## Mg3Cu3As4 in P-43m
LDA results
remark: doubtful: it includes the strain energy of another functional's geometry
formation energy from the elements: -0.12 eV per atom

## CsHgAlF6 in P312
r2SCAN results
formation energy from the elements: -2.95 eV per atom

## C12H4Sb2Se2 in P-1
rVV10 results
formation energy from the elements: 0.38 eV per atom

## chalcopyrite MgSiP2
AM05 results
remark: doubtful: it includes the strain energy of another functional's geometry
formation energy from the elements: -0.40 eV per atom

## ordered TiSi0.5Ge0.5 in Pmmm
PET-OMat-S (machine-learned potential) results
formation energy from the elements: -0.49 eV per atom

## Sr3Mg2Ag2As4 in P-3m1
rSCAN results
formation energy from the elements: -1.02 eV per atom

## Ti2Sn2S5Se3 in P3m1
r2SCAN+D3(BJ) results
formation energy from the elements: -0.97 eV per atom

## CrFe5Al2 in I4/mmm
LDA results
remark: doubtful: it includes the strain energy of another functional's geometry
formation energy from the elements: -0.17 eV per atom

## Sr4Te3 in R-3m
r2SCAN+D3(BJ)-ATM results
formation energy from the elements: -1.71 eV per atom

## Pb3SnSeSTe2 in Pm, Pm order with 20% unlike pairs
WC results
remark: doubtful: it includes the strain energy of another functional's geometry
formation energy from the elements: -0.46 eV per atom

## C2H8ClNOGe in P-1
rVV10 results
formation energy from the elements: -0.24 eV per atom

## Mn2Rh3Ge in P6_3/mmc
PET-OMat-S (machine-learned potential) results
remark: not the ground state
formation energy from the elements: -0.14 eV per atom